crystal  symmetry  system  theory  remark  result  experiment
hexagonal La2O3  P-3m1  -  PBEsol+D3(BJ)  -  calculated smallest direct gap 3.867 eV  La2O3 (C-form, Ia-3): optical gap = 5.6 eV (film, onset of strong absorption, UV absorption edge)
LiGaTe2(11-20) surface  R3m  19.8 Å thick  r²SCAN  -  electron affinity 4.8 eV  -
Cd2SSe(11-20) surface  R3m  8.4 Å thick  HSE06@PBE  -  ionization energy 6.4 eV  -
Ni2Cu  I4/mmm  (100) surface, 6.2 Å film  PBE  -  calculated band gap 0.0 eV  -
TlBiS2  R-3m  neutral V_S, supercell size: 28 atoms  PBE0@PBE  -  calculated widest gap near the Fermi level 1.645 eV; calculated gap between filled and empty levels 1.645 eV  undoped TlBiS2 (R-3m): band gap = 0.4 eV
GeSiO4  P21  -  PBEsol  -  volume 15 Å³/atom  -
Fe3Ni5  P2/m  -  LDA  -  spin polarisation near the Fermi level -27.70 %; largest spin moment on one atom 2.298 μB  -
β1-NiZn(1 1 0) surface  P4/mmm  7.5 Å thick  PBE  -  calculated band gap 0.0 eV  -
Sb2Se3  Pnma  freestanding sheet, 1L  PBE+D3(BJ)  -  mean distance to the nearest neighbour 2.716 Å; height between the outermost atoms 6.252 Å; lattice constant a 3.991 Å; lattice constant b 9.716 Å  -
Mn2Cu3  C2/m  (100) surface, 11.0 Å film  PBE  doubtful: it includes the strain energy of another functional's geometry  surface energy 2.1 J/m2  -
SiO2(0 1 0) surface  Cc  13.2 Å thick  PBE  -  ionization energy 6.5 eV  SiO2 (amorphous): ionisation energy = 9.4 eV
MgCdTe2(11-20) surface  P3m1  9.2 Å thick  WC  doubtful: it includes the strain energy of another functional's geometry  surface energy 0.3 J/m2  -